DFT results

[TASK on r2SCAN geometries] Ga-site-doped GaP (F-43m) with 7.7×10²⁰ Cd atoms per cm³ (3.12% of that sublattice), periodic array of neutral dopants, at the undoped r2SCAN lattice, no spin-orbit coupling (remark: not checked against measurements): undoped-host L-valley offset E_L − E_c = 0.232 eV, L-valley energy shift with respect to the CB edge due to doping = -0.018 eV, energy separation of the Γ valley from the lowest conduction band minimum in the undoped crystal = 0.797 eV, shift of the Γ-point conduction band valley relative to E_C after doping = 0.011 eV
[r2SCAN] Ge-site-doped SiGe (F-43m) with 2.2×10²⁰ N atoms per cm³ (0.926% of that sublattice), ordered alloy, periodic array of neutral dopants, at the undoped r2SCAN lattice, site symmetry 3m, no spin-orbit coupling (remark: not checked against measurements): undoped-host L-valley offset E_L − E_c = 0.421 eV, L-valley energy shift with respect to the CB edge due to doping = 0.003 eV
[r2SCAN] Ga-doped ZnTe (F-43m, 6.25% of Zn sites substituted, 1.1×10²¹ cm⁻³), periodic array of neutral dopants, at the undoped r2SCAN+rVV10 lattice, no spin-orbit coupling (remark: not checked against measurements; its carriers are neither clearly free nor bound): undoped-host L-valley offset E_L − E_c = 0.355 eV
[HSE06 on r2SCAN geometries] S-doped GaSb (F-43m, 6.25% of Sb sites substituted, 1.1×10²¹ cm⁻³), periodic array of neutral dopants, at the undoped r2SCAN+rVV10 lattice, no spin-orbit coupling (remark: not checked against measurements): undoped-host L-valley offset E_L − E_c = 0.178 eV, L-valley energy shift with respect to the CB edge due to doping = 0.348 eV, energy of the Δ valley (0.81 of the way from Γ to X) above the conduction band minimum in the undoped host = 0.527 eV, doping-induced change in the Δ-valley energy (k = 0.81 ΓX) relative to the conduction band edge = 0.358 eV
[r2SCAN] Ga-site-doped GaAs (F-43m) with 6.9×10²⁰ Mn atoms per cm³ (3.12% of that sublattice), periodic array of neutral dopants, at the undoped r2SCAN lattice, site symmetry -43m, no spin-orbit coupling (remark: not checked against measurements): undoped-host L-valley offset E_L − E_c = 0.409 eV, L-valley energy shift with respect to the CB edge due to doping = -0.002 eV
[r2SCAN] Ga-site-doped GaAs (F-43m) with 3.4×10²⁰ Tl atoms per cm³ (1.56% of that sublattice), periodic array of neutral dopants, at the undoped r2SCAN lattice, no spin-orbit coupling (remark: not checked against measurements): undoped-host L-valley offset E_L − E_c = 0.410 eV, L-valley energy shift with respect to the CB edge due to doping = 0.000 eV
[HSE06 on r2SCAN geometries] Ge-site-doped SiGe (F-43m) with 7.3×10²⁰ Mg atoms per cm³ (3.12% of that sublattice), ordered alloy, periodic array of neutral dopants, at the undoped r2SCAN lattice, no spin-orbit coupling (remark: not checked against measurements; its carriers are neither clearly free nor bound): undoped-host L-valley offset E_L − E_c = 0.427 eV, L-valley energy shift with respect to the CB edge due to doping = 0.021 eV